Calculations on B1 Fe1 Y1 (P4/nmm, tetragonal) with rev-vdW-DF2 (remark: doubtful: it includes the strain energy of another functional's geometry) yield an energy of formation of -0.41 eV/atom.
With PBEsol, we obtain for ordered GaSc0.5Al1.5N2P (Cm, monoclinic) an energy of formation of -0.72 eV/atom.
With r2SCAN+D3(BJ)+SOC, we obtain for Ru1 Ta1 Ti4 (C2/m, monoclinic) (remark: doubtful: it includes the strain energy of another functional's geometry) an energy of formation of -0.28 eV/atom.
With vdW-DF2, we obtain for ordered Mg0.25Hg0.25Zn0.5Te (I-4, tetragonal) (remark: doubtful: it includes the strain energy of another functional's geometry) an energy of formation of -0.45 eV/atom.
With AM05, we obtain for Ga1 In2 Te3 (C2/m, monoclinic) (remark: doubtful: it includes the strain energy of another functional's geometry) an energy of formation of -0.24 eV/atom.
Calculations on Au1 In2 Pd1 (P-3m1, trigonal) with MACE-MPA-0 (machine-learned potential) yield an energy of formation of -0.36 eV/atom.
Calculations on Ba2 Rh1 (P42/mnm, tetragonal) with r2SCAN yield an energy of formation of -0.17 eV/atom.
With HSE06, we obtain for CoPtCuAl5 (P4mm) (remark: doubtful: it includes the strain energy of another functional's geometry) an energy of formation of -0.46 eV/atom.
With r2SCAN, we obtain for Ag4 Cd2 Pb1 Sn1 Te8 (Amm2, orthorhombic) an energy of formation of -0.25 eV/atom.
Calculations on Bi2 Sb1 Te4 (Imma, orthorhombic) with HSE06 yield an energy of formation of -0.13 eV/atom.
Calculations on Hg2 Te7 Zn5 (Cm, monoclinic) with LDA (remark: doubtful: it includes the strain energy of another functional's geometry) yield an energy of formation of -0.30 eV/atom.
Calculations on ordered AlSb0.5P0.5 (I-42d, tetragonal) with PBEsol yield an energy of formation of -0.20 eV/atom.
With PBEsol, we obtain for MgHf2In3 (Cmmm) an energy of formation of -0.22 eV/atom.
Calculations on Ge2 Mn1 Ni1 Sr1 (I-4m2, tetragonal) with HSE06 (remark: doubtful: it includes the strain energy of another functional's geometry) yield an energy of formation of -0.37 eV/atom.
With r2SCAN, we obtain for Cs1 F1 H2 Na2 (Immm, orthorhombic) an energy of formation of -1.14 eV/atom.
With HSE06, we obtain for Rh1 V7 (I4/mmm, tetragonal) (remark: doubtful: it includes the strain energy of another functional's geometry) an energy of formation of -0.26 eV/atom.
With SevenNet-l3i5 (machine-learned potential), we obtain for C8 Si4 Ta3 Zr1 (P1, triclinic) an energy of formation of -0.13 eV/atom.
Calculations on Co1 Mn1 S4 V1 (Cm, monoclinic) with r2SCAN (remark: doubtful) yield an energy of formation of -0.88 eV/atom.
Calculations on SrS6 (C2/c) with r2SCAN yield an energy of formation of -0.61 eV/atom.
With HSE06, we obtain for Ba2 O5 S1 (C2, monoclinic) an energy of formation of -1.68 eV/atom.
With HSE06, we obtain for PdTeO3 (P21/m) (remark: doubtful: it includes the strain energy of another functional's geometry) an energy of formation of -0.76 eV/atom.
With PET-MAD-S 1.6 (machine-learned potential), we obtain for Ir3 Ti1 (P63/mmc, hexagonal) an energy of formation of -0.77 eV/atom.
With PBEsol, we obtain for Co4 Sn6 Y1 (I-42m, tetragonal) an energy of formation of -0.33 eV/atom.
With PET-MAD-S 1.6 (machine-learned potential), we obtain for ordered Ba0.25Sr0.75Si2 (P-3m1, trigonal) an energy of formation of -0.41 eV/atom.